{"compound": "α-cristobalite germanium dioxide", "space_group": "P4_12_12", "system": "temperature: 300", "method": "Boltzmann equation in PET-MAD (on a structure that the potential relaxed and DFT didn't)", "thermal-conductivity-weighted median phonon mean free path at 300 K from the BTE with a machine-learning interatomic potential [nm]": 18.8}
{"compound": "SrTa2S4", "space_group": "Pmm2", "system": "temperature: 300", "method": "Boltzmann equation in PET-MAD (on a structure that the potential relaxed and DFT didn't)", "thermal-conductivity-weighted median phonon mean free path at 300 K from the BTE with a machine-learning interatomic potential [nm]": 71.5}
{"compound": "tetragonal GeSiO4", "space_group": "I-4", "system": "temperature: 300", "method": "Boltzmann equation in PET-MAD (on a structure that the potential relaxed and DFT didn't)", "thermal-conductivity-weighted median phonon mean free path at 300 K from the BTE with a machine-learning interatomic potential [nm]": 24.5}
{"compound": "tetragonal PbZrAs2O8", "space_group": "I-4", "system": "temperature: 300", "method": "Boltzmann equation in PET-MAD (on a structure that the potential relaxed and DFT didn't)", "thermal-conductivity-weighted median phonon mean free path at 300 K from the BTE with a machine-learning interatomic potential [nm]": 6.3}
{"compound": "orthorhombic SnPtS", "space_group": "Pca2_1", "system": "temperature: 300", "method": "Boltzmann equation in PET-OMAD (on a structure that the potential relaxed and DFT didn't)", "thermal-conductivity-weighted median phonon mean free path at 300 K from the BTE with a machine-learning interatomic potential [nm]": 102.2}
{"compound": "Be2TaN3", "space_group": "Cmc21", "system": "temperature: 300, grain: 20", "method": "Boltzmann equation in PET-OMAD (on a structure that the potential relaxed and DFT didn't)", "thermal-conductivity-weighted median phonon mean free path at 300 K from the BTE with a machine-learning interatomic potential [nm]": 40.6, "orientationally averaged lattice thermal conductivity κ_lat with grain-boundary scattering (d = 20 nm, T = 300 K, ML potential, BTE) [W/mK]": 5.5}
{"compound": "trigonal NiLi2F6", "space_group": "P-31m", "system": "temperature: 300", "method": "Boltzmann equation in PET-MAD (on a structure that the potential relaxed and DFT didn't)", "thermal-conductivity-weighted median phonon mean free path at 300 K from the BTE with a machine-learning interatomic potential [nm]": 7.4}
{"compound": "orthorhombic TiGeO4", "space_group": "Pmn2_1", "system": "temperature: 300", "method": "Boltzmann equation in PET-MAD (on a structure that the potential relaxed and DFT didn't)", "thermal-conductivity-weighted median phonon mean free path at 300 K from the BTE with a machine-learning interatomic potential [nm]": 10.0}
{"compound": "scheelite-type lithium scandium tetrafluoride", "system": "temperature: 300", "method": "Boltzmann equation in PET-MAD (on a structure that the potential relaxed and DFT didn't)", "thermal-conductivity-weighted median phonon mean free path at 300 K from the BTE with a machine-learning interatomic potential [nm]": 10.9}
{"compound": "tetragonal BeSrPF", "space_group": "P4/nmm", "system": "temperature: 300", "method": "Boltzmann equation in PET-OMAD (on a structure that the potential relaxed and DFT didn't)", "thermal-conductivity-weighted median phonon mean free path at 300 K from the BTE with a machine-learning interatomic potential [nm]": 15.5}
{"compound": "trigonal GaScF6", "space_group": "P312", "system": "temperature: 300", "method": "Boltzmann equation in PET-MAD (on a structure that the potential relaxed and DFT didn't)", "thermal-conductivity-weighted median phonon mean free path at 300 K from the BTE with a machine-learning interatomic potential [nm]": 27.1}
{"compound": "Li2PtO2", "space_group": "Immm", "system": "temperature: 300, grain: 20", "method": "Boltzmann equation in PET-MAD (on a structure that the potential relaxed and DFT didn't)", "thermal-conductivity-weighted median phonon mean free path at 300 K from the BTE with a machine-learning interatomic potential [nm]": 22.7, "orientationally averaged lattice thermal conductivity κ_lat with grain-boundary scattering (d = 20 nm, T = 300 K, ML potential, BTE) [W/mK]": 5.5}
{"compound": "hexagonal zirconium dichloride", "space_group": "P6_3/mmc", "system": "temperature: 300", "method": "Boltzmann equation in PET-MAD (on a structure that the potential relaxed and DFT didn't)", "thermal-conductivity-weighted median phonon mean free path at 300 K from the BTE with a machine-learning interatomic potential [nm]": 69.7}
{"compound": "orthorhombic calcium chloride", "space_group": "Pnnm", "system": "temperature: 300", "method": "Boltzmann equation in PET-OMAD (on a structure that the potential relaxed and DFT didn't)", "thermal-conductivity-weighted median phonon mean free path at 300 K from the BTE with a machine-learning interatomic potential [nm]": 2.7}
{"compound": "hexagonal ReNaN2", "space_group": "P-6m2", "system": "temperature: 300", "method": "Boltzmann equation in PET-MAD (on a structure that the potential relaxed and DFT didn't)", "thermal-conductivity-weighted median phonon mean free path at 300 K from the BTE with a machine-learning interatomic potential [nm]": 101.4}
{"compound": "irarsite (IrAsS)", "space_group": "P2_13", "system": "temperature: 300", "method": "Boltzmann equation in PET-OMAD (on a structure that the potential relaxed and DFT didn't)", "thermal-conductivity-weighted median phonon mean free path at 300 K from the BTE with a machine-learning interatomic potential [nm]": 155.7}
{"compound": "cubic PaRhRa2O6", "space_group": "Fm-3m", "system": "temperature: 300", "method": "Boltzmann equation in PET-MAD (on a structure that the potential relaxed and DFT didn't)", "thermal-conductivity-weighted median phonon mean free path at 300 K from the BTE with a machine-learning interatomic potential [nm]": 6.6}
{"compound": "RbMgScF6", "space_group": "F-43m", "system": "temperature: 300", "method": "Boltzmann equation in PET-MAD (on a structure that the potential relaxed and DFT didn't)", "thermal-conductivity-weighted median phonon mean free path at 300 K from the BTE with a machine-learning interatomic potential [nm]": 6.5}
{"compound": "monoclinic AcBO3", "space_group": "P2_1/m", "system": "temperature: 300", "method": "Boltzmann equation in PET-MAD (on a structure that the potential relaxed and DFT didn't)", "thermal-conductivity-weighted median phonon mean free path at 300 K from the BTE with a machine-learning interatomic potential [nm]": 15.1}
{"compound": "tetragonal ThLa2O4Te", "space_group": "P4/mmm", "system": "temperature: 300", "method": "Boltzmann equation in PET-MAD (on a structure that the potential relaxed and DFT didn't)", "thermal-conductivity-weighted median phonon mean free path at 300 K from the BTE with a machine-learning interatomic potential [nm]": 28.5}
{"compound": "tetragonal ZnAcPO", "space_group": "P4/nmm", "system": "temperature: 300", "method": "Boltzmann equation in PET-OMat (on a structure that the potential relaxed and DFT didn't)", "thermal-conductivity-weighted median phonon mean free path at 300 K from the BTE with a machine-learning interatomic potential [nm]": 21.9}
{"compound": "rhombohedral cadmium cyanamide", "space_group": "R-3m", "system": "temperature: 300", "method": "Boltzmann equation in PET-MAD (on a structure that the potential relaxed and DFT didn't)", "thermal-conductivity-weighted median phonon mean free path at 300 K from the BTE with a machine-learning interatomic potential [nm]": 19.3}
{"compound": "hexagonal lanthanum oxide", "space_group": "P-3m1", "system": "temperature: 300", "method": "Boltzmann equation in PET-MAD (on a structure that the potential relaxed and DFT didn't)", "thermal-conductivity-weighted median phonon mean free path at 300 K from the BTE with a machine-learning interatomic potential [nm]": 6.5}
{"compound": "rhombohedral RhAlLa2O6", "space_group": "R-3", "system": "temperature: 300", "method": "Boltzmann equation in PET-MAD (on a structure that the potential relaxed and DFT didn't)", "thermal-conductivity-weighted median phonon mean free path at 300 K from the BTE with a machine-learning interatomic potential [nm]": 2.6}